DFT results

Crystal & Space group & Case & Functional & Result \\
\hline
SnGeSSe & Pm & +1.5% shear strain between [100] and [001] & r2SCAN+rVV10 & average nearest-neighbor distance ⟨d_NN⟩ 2.565 Å; d_min(Se–first shell) 2.558 Å; distance from Se to its farthest first-shell neighbor 3.455 Å \\
monoclinic Cu2HgPbSe2Te2 & C2 & at the lattice parameters of Cu2HgGeSe2Te2 & r2SCAN & average nearest-neighbor distance ⟨d_NN⟩ 2.461 Å; average distance from the Pb site to its 4 nearest neighbors 2.752 Å \\
trigonal Ti3Re8Al & P3m1 & at the lattice parameters of Ti3Mn8Al & r2SCAN & average nearest-neighbor distance ⟨d_NN⟩ 2.435 Å; average Re-site bond length (first coordination sphere) 2.528 Å \\
rhombohedral ordered Ta0.5Nb0.5Mo6 & R-3 & +1.5% biaxial strain parallel to (0001), zero out-of-plane strain & r2SCAN & average nearest-neighbor distance ⟨d_NN⟩ 2.746 Å; d_min(Ta–first shell) 2.751 Å; distance from Ta to its farthest first-shell neighbor 2.801 Å \\
orthorhombic Gd3Pd3AlGa2 & Amm2 & at the lattice parameters of Gd3Ni3AlGa2 & PBEsol & average nearest-neighbor distance ⟨d_NN⟩ 2.655 Å; average distance from the Pd site to its 9 nearest neighbors 2.732 Å \\
hexagonal TlGaSSe & P63mc & +3.6% strain along [11-20], no Poisson relaxation & HSE06+D3 & average nearest-neighbor distance ⟨d_NN⟩ 2.518 Å; d_min(Ga–first shell) 2.394 Å; distance from Ga to its farthest first-shell neighbor 2.625 Å \\
GeBiSbTe4 & - & 2D slab, both in-plane lattice constants changed by +3.6% & HSE06 & average nearest-neighbor distance ⟨d_NN⟩ 2.948 Å; geometric thickness (center to center of the outermost atoms) 10.87 Å; d_min(Bi–first shell) 3.107 Å; distance from Bi to its farthest first-shell neighbor 3.223 Å \\
Rb3ErV2O8 & P-3m1 & on the lattice of K3ErV2O8 & PBEsol & average nearest-neighbor distance ⟨d_NN⟩ 1.953 Å; average Rb-site bond length (first coordination sphere) 2.901 Å \\
triclinic ordered SnSe0.25S1.25Te0.5 & P1 & at the lattice parameters of Pt4SeS5Te2 & r2SCAN+D3(BJ) & average nearest-neighbor distance ⟨d_NN⟩ 2.575 Å; average distance from the Sn site to its 6 nearest neighbors 2.611 Å \\
trigonal ordered VSe0.25Te1.75 & P3m1 & at the lattice parameters of Mo4SeTe7 & r2SCAN+rVV10 & average nearest-neighbor distance ⟨d_NN⟩ 2.662 Å; average distance from the V site to its 6 nearest neighbors 2.671 Å \\
AgS2TaO7 & Cmcm & +1.6% biaxial strain in the (100) plane, other dimensions held & r2SCAN+D3(BJ) & average nearest-neighbor distance ⟨d_NN⟩ 1.692 Å; d_min(O–first shell) 1.491 Å; distance from O to its farthest first-shell neighbor 1.946 Å \\
hexagonal LiO & P63/mmc & -4.5% biaxial strain in the (10-10) plane, other dimensions held & HSE06 & average nearest-neighbor distance ⟨d_NN⟩ 1.732 Å; d_min(Li–first shell) 1.906 Å; distance from Li to its farthest first-shell neighbor 2.105 Å \\
In2Si2P3Br3 & - & 2D slab, at the lattice parameters of Al2Si2P3Br3 & HSE06 & average nearest-neighbor distance ⟨d_NN⟩ 2.243 Å; geometric thickness (center to center of the outermost atoms) 4.130 Å; average distance from the In site to its 3 nearest neighbors 2.425 Å \\
YTeS & Cm & on the lattice of YSeS & HSE06 & average nearest-neighbor distance ⟨d_NN⟩ 2.624 Å; average Te-site bond length (first coordination sphere) 2.742 Å \\
Au2Pb3 & P63/mmc & +1% biaxial strain in the (0001) plane, other dimensions held & r2SCAN & average nearest-neighbor distance ⟨d_NN⟩ 2.950 Å; d_min(Au–first shell) 2.870 Å; distance from Au to its farthest first-shell neighbor 3.122 Å \\
orthorhombic Zr5NbC2As2 & Amm2 & at the lattice parameters of Ti5NbC2As2 & r2SCAN & average nearest-neighbor distance ⟨d_NN⟩ 2.233 Å; average distance from the Zr site to its 2 nearest neighbors 2.195 Å \\